Calculated properties

## NiAs-type AlP in No. 194, pressure: 2 GPa
PBEsol results
remark: without LO-TO splitting
top zone-centre optical mode: 444 cm-1

## ordered Sc₂Hf₀.₅Ti₀.₅Ir₃ in No. 12
HSE06 results
DOS near E_F (about ±0.4 eV): 0.263 states/eV per atom
mixing energy relative to Sc₂HfIr₃ and Sc₂TiIr₃ in the Cmmm structure: 5.238 meV per atom

## NbPtS₃Se in No. 156
HSE06+D3(BJ) results
DOS near E_F (about ±0.2 eV): 0.398 states/eV per atom

## YRh₂Zn₃ in No. 191
SOGGA results
average volume per atom: 16.1 Å3/atom

## TiTaCSi in No. 25
PBEsol results
remark: without LO-TO splitting
top zone-centre optical mode: 709 cm-1

## Ta2CO in P-3m1
PBEsol results
average volume per atom: 11.1 Å3/atom

## kesterite Cu₂MnSnS₄, using the Cu₂MgSnS₄ cell parameters
PBEsol results
mean nearest-neighbor separation: 2.329 Å
mean Mn-site bond distance (CN = 4): 2.381 Å

## AgCd₂GaSe₂S₂ in No. 42
r²SCAN+D3(BJ)-ATM results
remark: doubtful
average electronic part of the relative permittivity: 6.401
directionally averaged long-wavelength refractive index: 2.530

## NbMoCuAl₅ in No. 25
r2SCAN results
E_form: -0.35 eV/atom

## C49 HfSi₂ in No. 63, pressure: 16 GPa
r²SCAN+SOC results
DOS near E_F (about ±0.2 eV): 0.167 states/eV per atom

## BN in F-43m, -1.5% uniaxial strain along [111], other dimensions held
r2SCAN results
E_strain: 4.544 meV per atom
uniaxial stress σ (positive in tension): -15.97 GPa

## K₂YO₆Br in No. 225
vdW-DF-cx results
lowest optical phonon frequency at Γ (imaginary shown as negative): 103.3 cm-1

## TiTa₂V₃N₆ in No. 156
LDA results
E_form: -1.83 eV/atom

## Sr₂CoCu in No. 160
optB88-vdW results
net spin moment: 0.09 Bohr magnetons per atom

## Sc₂GaCu₃O₆ in No. 12
vdW-DF-C09 results
calculated band gap: 2.07 eV

## Al₅PBi₂Sb₂ in No. 160
MACE-MPA-0 (machine-learned potential) results
c44: 18.99 GPa
Voigt-Reuss-Hill Poisson ratio ν_VRH: 0.331
polycrystalline P-wave velocity: 4.150 km/s
speed of sound (shear waves, polycrystal): 2.084 km/s
Debye temperature from elastic wave velocities: 226.5 K